Simulation summary

| formula | system | method | remark | relative weight of the specified vibration in the band [%] |
|---|---|---|---|---|
| hydroxylated α-cristobalite SiO₂(101) (single silanols, 4.9 OH/nm²) | band of the bend of OH bonded to Mg and Si (one mode per cell) at the reacting site after the step O-SiMe3* + MgCp2 → O-Mg(C5H5)* + Si(C5H5)Me3 (earlier: SiMe3(NMe2) binds at O-H and loses NMe2 as HNMe2), 1.6 nm² surface cell | r2SCAN+rVV10 | the product may have lower forms | 76 |
| bare Ru(0001) | band of the bend of CH bonded to two C and O (2 modes per cell) at the reacting site after the step AlMe2(OiPr) → AlMe(OiPr)* + Me*, 1.0 nm² cell | r2SCAN+rVV10 | the product may have lower forms | 73 |
| pristine Si(100) in the p(2×2) asymmetric-dimer structure | band of the bend of CH bonded to two C and Hf (mixed with the C-C stretch of CH bonded to two C and Hf; antisymmetric deformation of CH3 bonded to N; the highest in wavenumber of 6 such; 2 modes per cell) at the reacting site after the step HfCp(NMe2)3 → Hf(C5H5)(NMe2)2* + NMe2*, 1.2 nm² surface cell | r2SCAN+rVV10 | the product may have lower forms | 53 |
| amorphous InGaZnO4 with 6.9 OH per nm² | band of the antisymmetric deformation of CH3 bonded to C (mixed with the scissor of CH2 bonded to C and N; 4 modes per cell) at the reacting site before the step O-H* + O-SiH2(NEt2)* → (O)2SiH2* + HNEt2 (earlier: SiH2(NEt2)2 binds at O-H and loses NEt2 as HNEt2), 1.2 nm² cell | r2SCAN+rVV10 | one small patch, and a learned potential made the glass | 77 |